DFT results

Task: estimate the DFT-r2SCAN result for Ra3Sc4O9 (R-3m, rhombohedral).
Answer: crystal density 7.00 g/cm3, formation energy ΔEcp relative to the most competing phases -22 meV atom⁻¹ and cohesive energy 6.32 eV/atom